non-crystalline InGaZnO4, O atom (neighbours Zn at 1.89 Å (which has 4 O), Ga at 1.89 Å (5 O), In at 2.20 Å (6 O), In at 2.49 Å (5 O); 3.98 Å from the defect) at an O vacancy holding one H (charge +1; as H on metal; the missing O was bonded to 3 In and 1 Zn; nearest metals Zn at 2.1 Å, In at 2.1 Å, In at 2.6 Å, In at 2.8 Å and Ga at 3.0 Å) / r2SCAN (remark: not checked against measurements; a learned potential made the glass; the structure isn't a minimum in HSE06; without the cell's charged background, about 0.2 eV higher per unit of positive charge; with the core hole its sign may differ) / initial-state oxygen 1s core-electron binding energy minus its mean value in the film without defects: -0.28 eV / initial-state oxygen 1s core-electron binding energy minus that of the same atom without the defect: 0.30 eV